compound  symmetry  system  experimental value  method  remark  result
β-Sr2GeN2  -  r2SCAN-optimized geometry with lattice parameters a < b < c  -  PBEsol + Boltzmann transport with a constant mean free path  the same calculation in r2SCAN missed its lab check; its Fermi surface is small, so slight doping could change this greatly; the mean Hall coefficient's sign depends on the scattering that is assumed; so anisotropic that a polycrystal's value can lie far from the mean  apparent carrier density from the size of the mean Hall coefficient at 295 K 0.0638 ×10²² cm⁻³; Hall mobility at 295 K per nm of mean free path 3.10 cm²/(V s)
low quartz (SiO2)  -  As_Si-S_O associate, charge state -1  -  r2SCAN meta-GGA  such values missed their lab check  initial-state O 1s binding-energy shift from the perfect crystal (mean over 2 atoms 3.9 Å from the defect's centre) -0.80 eV; initial-state O 1s binding-energy shift from the perfect crystal (mean over 2 atoms 4.2 Å from the defect's centre) -0.67 eV; initial-state O 1s binding-energy shift from the perfect crystal (one atom 4.5 Å from the defect's centre) -0.96 eV
Re3B  Cmcm  r2SCAN structure, axes a < c < b  -  r2SCAN meta-GGA  -  product ρλ of resistivity and mean free path (constant mean free path, along a) 7.23 ×10⁻¹⁶ Ω m²; product ρλ of resistivity and mean free path (constant mean free path, along b) 15.9 ×10⁻¹⁶ Ω m²; product ρλ of resistivity and mean free path (constant mean free path, along c) 8.30 ×10⁻¹⁶ Ω m²; product ρλ of resistivity and mean free path (constant mean free path, from the conductivity's mean over directions) 9.33 ×10⁻¹⁶ Ω m²
AlN  P63mc  hexagonal wurtzite, shear plane (11-22), shear direction [-1-123], cell otherwise free to deform  -  DFT (PBEsol)  -  true shear stress (at 1.4% shear strain) 1.77 GPa; true shear stress (at 3.5% shear strain) 4.41 GPa; true shear stress (at 7% shear strain) 8.63 GPa; true shear stress (at 10.5% shear strain) 12.4 GPa; true shear stress (at 14% shear strain) 15.4 GPa; true shear stress (at 17.5% shear strain) 17.6 GPa
hydroxylated wurtzite ZnO(0001), with 5.6 bridging OH per nm²  -  reaction O-H* + GaCl3 → O-GaCl2* + HCl (first ligand exchange), 1.08 nm² cell  -  transition-state theory on RPBE//r²SCAN+rVV10  r2SCAN+rVV10 missed its lab check on barriers; the polar slab has an unscreened field; the products lie above the transition state; the saddle may be that of another motion  log10 of the rate constant of crossing the barrier in s⁻¹ (from an intermediate, 100 °C) -8.8; log10 of the rate constant of crossing the barrier in s⁻¹ (from an intermediate, 200 °C) -4.0; log10 of the rate constant of crossing the barrier in s⁻¹ (from an intermediate, 300 °C) -0.8; log10 of the rate constant of crossing the barrier in s⁻¹ (from an intermediate, 400 °C) 1.5
InGaZnO4  P2/m  Al_Ga-Zn_Ga associate, Ga and Zn ordered in rows, charge 0, spin 1/2, about Cs symmetry, nucleus: Zn with 4 O at 1.94 to 1.99 Å, part of the defect, 2.54 Å from the atom with the most spin  -  HSE06 hybrid DFT  the isotropic part lacks core polarization  principal ⁶⁷Zn hyperfine value (smallest in size) -14.7 MHz; principal ⁶⁷Zn hyperfine value (middle in size) -19.4 MHz; principal ⁶⁷Zn hyperfine value (largest in size) -20.7 MHz
the reaction CH3CH* + O* → CH2CH* + OH* on Ni(111)  -  -  -  optB88-vdW//rev-vdW-DF2  the same calculation in rev-vdW-DF2 missed its lab check  activation barrier from the separately adsorbed reactants 1.32 eV
Re3P4  C2/m  r²SCAN geometry, b < c < a setting  -  HSE06 + Boltzmann transport with a constant mean free path  the same calculation in r2SCAN missed its lab check; the mean Hall coefficient's sign depends on the scattering that is assumed; so anisotropic that a polycrystal's value can lie far from the mean  apparent carrier density from the size of the mean Hall coefficient at 295 K 7.43 ×10²² cm⁻³; Hall mobility at 295 K per nm of mean free path 0.418 cm²/(V s)
non-crystalline In–Ga–Zn oxide with [In]:[Ga]:[Zn] = 5:1:6  -  In atom (neighbours O at 2.05, 2.05 and 2.14 Å; nearest metal Zn at 3.34 Å; 1.96 Å from the defect) with the most spin in its sphere at an O vacancy holding one H (charge 0; as H on metal; the missing O was bonded to 2 In and 2 Zn; nearest metals In at 2.0 Å, Zn at 2.0 Å, In at 2.2 Å, Zn at 2.7 Å and Ga at 3.6 Å)  -  LAK on r²SCAN geometries  not checked against measurements; a learned potential made the glass; the isotropic part lacks core polarization; this form is never the stable one in HSE06  isotropic ¹¹⁵In hyperfine coupling 4913 MHz; principal ¹¹⁵In hyperfine value (smallest in size) 4791 MHz; principal ¹¹⁵In hyperfine value (middle in size) 4793 MHz; principal ¹¹⁵In hyperfine value (largest in size) 5157 MHz
gaseous AlF2(NMe2)  -  -  -  HSE06-D3(BJ)//r²SCAN+rVV10  only r2SCAN+rVV10 has a lab check's verdict  dimerisation energy (per dimer, negative if bound) -2.99 eV
elementary step C2H5* + * → C2H4* + H* on C54-TiSi2(111) with Si termination  -  -  -  rev-vdW-DF2  this method missed its lab check  activation barrier from the adsorbed reactant 1.36 eV
adsorbed O2 on clean RuAl(110)  -  molecularly adsorbed at 1.00 per nm²  -  RPBE  the same calculation in r2SCAN+rVV10 missed its lab check; at best metastable, as a reacted form is lower in r2SCAN+rVV10  adsorption energy (negative if bound) -1.61 eV
the aqueous reaction H2O + SiH2(OH)(SnH3) → SiH2(OH)2 + SnH4  -  undissociated molecules at 1 mol/L in pure water, no explicit solvent  -  PBE0-D3(BJ)/SMD//B3LYP-D4  checked against only a few measurements  Gibbs energy of reaction at 25 °C -79.7 kJ/mol
the third transition state in the aqueous cleavage of the Si-O bond of Si(CH3)(OH)2-OSiH3 (a cluster model of a low-k organosilicate) by HF with H3O⁺  -  3 further explicit waters, etchant at 1 mol/L, its parts already together, associative path; at this point: Si-O breaks and H transfer  -  ωB97M-V/SMD//B3LYP-D4  -  Si-O Wiberg bond order (bond to the leaving group) 0.30; intrinsic atomic orbital charge on the central Si 1.85 e; intrinsic atomic orbital charge on the leaving O -0.84 e
non-crystalline In–Ga–Zn oxide with [In]:[Ga]:[Zn] = 1:2:1  -  Zn atom (bonded to 4 O; 2.58 Å from the defect) at interstitial H (charge -1; as a hydroxyl; nearest metals Zn at 2.4 Å, Ga at 2.5 Å, Zn at 2.6 Å, Ga at 2.7 Å and Zn at 2.7 Å)  -  r2SCAN meta-GGA  not checked against measurements; a learned potential made the glass; it may ionize in a larger cell; metals trap two of the electrons, and in HSE06 such forms are almost never as stable as charge +1; without the cell's charged background, about 0.2 eV higher per unit of positive charge; with the core hole its sign may differ  initial-state Zn 1s binding-energy shift (relative to its element's mean in the defect-free film) 0.54 eV; initial-state Zn 1s binding-energy shift (relative to the same atom without the defect) 0.10 eV
Cu  Fm-3m  O_i defect, in equilibrium with O2 at 1 bar, compound phases excluded  -  PBEsol on rescaled r²SCAN geometries  the same calculation in r2SCAN missed its lab check on heats of solution  log10 of the solubility in O atoms per host atom (100 °C) -8.1; log10 of the solubility in O atoms per host atom (400 °C) -6.6; log10 of the solubility in O atoms per host atom (800 °C) -5.8
Si0.5Ge0.5(100)-(2×1), with one H on each dimer atom  -  etch step (*Ge)2(*SiH)GeF + HF(g) → (*Ge)2GeF2 + *SiH2 (HF breaking the Ge-Si dimer bond), 1.22 nm² cell  -  r²SCAN+rVV10  one random arrangement of the alloy  zero-point correction to the activation barrier (from the adsorbed state) -0.10 eV; zero-point correction to the transition-state energy (relative to the separated reactants) -0.02 eV; zero-point correction to the adsorption energy before reaction 0.08 eV; zero-point correction to the reaction energy (from the separated reactants to the product) 0.02 eV
gaseous TiF4(AsH3)  -  name: (arsine)tetrafluorotitanium  -  ωB97X-D3(BJ)  -  shortest Ti-F distance (center to ligand) 1.751 Å; longest Ti-F distance (center to ligand) 1.762 Å; Ti-As distance 2.903 Å; smallest As-Ti-F angle 79 degrees; largest As-Ti-F angle 180 degrees; smallest F-Ti-F angle 101 degrees
He + Ba system (two neutral atoms in free space)  -  lowest state found, E(AB) − E(A) − E(B)  -  scalar-relativistic Hartree-Fock  not checked against measurements  interaction energy (1.4 Å apart) 9.440 eV; interaction energy (1.5 Å apart) 6.882 eV; interaction energy (1.6 Å apart) 5.005 eV; interaction energy (1.8 Å apart) 2.660 eV; interaction energy (2 Å apart) 1.470 eV; interaction energy (2.2 Å apart) 0.882 eV
gas-phase reaction Ge(acac)2 + H2O → Ge(OH)(acac) + Hacac  -  acac: acetylacetonato  -  transition-state theory on ωB97M-V  not checked against measurements; the barrier from the reactants' complex may be much higher  log10 of the rate per molecule in s⁻¹ under 100 Pa of the co-reactant (200 °C) -1.4; log10 of the rate per molecule in s⁻¹ under 100 Pa of the co-reactant (300 °C) -0.7; log10 of the rate per molecule in s⁻¹ under 100 Pa of the co-reactant (400 °C) -0.2
gas-phase reaction Zr(MeCp)I3 → Zr(MeCp)I2 + I  -  -  -  CCSD(T)//PBE0-D3(BJ)  not checked against measurements  bond dissociation enthalpy at 298 K 318.4 kJ/mol
bare ruthenium (0001) substrate  -  band of the in-plane vibration of H bonded to three Ru (the lower in wavenumber of 2 such; one mode per cell) at the reacting site after the step NH3 → NH2* + H* (NH3 dissociates at a bond to H), cell area 1.0 nm²  -  rev-vdW-DF2  such values missed their lab check in r2SCAN+rVV10; the product may have lower forms  harmonic wavenumber 769 cm-1
Ta substituting for Rh at the Σ5 (310)[001] symmetric tilt grain boundary in CsCl-type RhAl  -  substituting on the most compressed Rh site, one solute atom per 0.84 nm²  -  r2SCAN meta-GGA  not checked against measurements  segregation energy from a substitutional site in bulk RhAl (negative if bound) -0.15 eV
O_i in a-In-Ga-Zn-O (In:Ga:Zn = 4:2:3)  -  at a site where it rests at charge 0 as a peroxide ion, with O bonded to In at 2.12 Å, In at 2.20 Å, In at 2.55 Å, and O bonded to Zn at 1.94 Å, In at 2.18 Å, Ga at 2.23 Å, Fermi level at the conduction band minimum, against ½O2  -  r2SCAN meta-GGA  a learned potential made the glass; not checked against measurements, and a related check on crystals missed; one site in one model; includes a lasting rearrangement of the glass  formation energy (charge -2) -0.58 eV
amorphous Al2O3 surface with OH at an areal density of 7.2 nm⁻²  -  C atom (bonded to H, 2 C and Co; one of 5 alike) of intact adsorbed CoCp(CO)2, at a coverage of 0.90/nm²  -  HSE06 ΔSCF on r²SCAN+rVV10 geometries  not checked against measurements; one small patch, and a learned potential made the glass; the surface is metastable, as it has a lower form  core-level C 1s binding-energy shift (relative to C bonded to H, 2 C and Co in gaseous CoCp(CO)2) -0.22 eV
non-crystalline In–Ga–Zn oxide with [In]:[Ga]:[Zn] = 2:1:2  -  O atom (neighbours Ga at 1.94 Å (which has 3 O), In at 2.21 Å (6 O), In at 2.29 Å (6 O), In at 2.30 Å (6 O); 2.97 Å from the defect) at an O vacancy holding one H (charge +1; as H on metal; the missing O was bonded to 1 In and 2 Ga; nearest metals Ga at 2.1 Å, Ga at 2.4 Å, In at 2.7 Å, Zn at 3.2 Å and Zn at 3.2 Å)  -  HSE06 ΔSCF on r²SCAN geometries  not checked against measurements; a learned potential made the glass; without the cell's charged background, about 0.2 eV higher per unit of positive charge  core-level O 1s binding-energy shift (relative to its element's mean in the defect-free film) 0.32 eV
monoclinic ZrO2  P21/c  As on O's site, charge +1, on the O site with 3 Zr at 2.05 to 2.16 Å, atom: O with 1 As at 1.97 Å and 3 Zr at 2.13 to 2.35 Å, 2.0 Å from the defect  -  r2SCAN meta-GGA  -  Bader charge of O (ground state) -1.27 e; change in the Bader charge of O (from the perfect crystal) 0.03 e
L12 Pt3Ag  -  -  a = 3.88 Å (γ, L1_2 (AuCu3 type), composition approximate)  RPBE  -  lattice constant a 4.028 Å
GaAs  F-43m  uniaxial tension along [100] superimposed on a constant hydrostatic pressure of 4 GPa, other stress components relaxed, stress and strain relative to the hydrostatic state  -  r2SCAN meta-GGA  -  true tensile stress (at 30% tensile strain) 23.9 GPa; true tensile stress (at 32.5% tensile strain) 23.4 GPa
gas-phase fragmentation C6F14⁺ → CF3CFCF2CF2CF2CF3⁺ + F with rearrangement of the fragment ion  -  parent molecule: perfluorohexane  -  ωB97M-V//ωB97X-D3(BJ)  not checked against measurements  dissociation energy at 0 K 2.53 eV
S + Ga system (two neutral atoms in free space)  -  energies in the center-of-mass system, collision at zero impact parameter, lowest state found  -  scalar-relativistic PBE0  not checked against measurements  distance of closest approach (at 1 eV) 1.587 Å; distance of closest approach (at 3 eV) 1.527 Å; distance of closest approach (at 10 eV) 1.389 Å; distance of closest approach (at 30 eV) 1.191 Å; distance of closest approach (at 100 eV) 0.922 Å; distance of closest approach (at 300 eV) 0.701 Å
gas-phase EI fragmentation pathway SeOF4 + e⁻ → SeF4 + O⁺ + 2e⁻  -  -  -  r²SCAN-D4//ωB97X-D3(BJ)  not checked against measurements  thermochemical threshold energy at 0 K 15.67 eV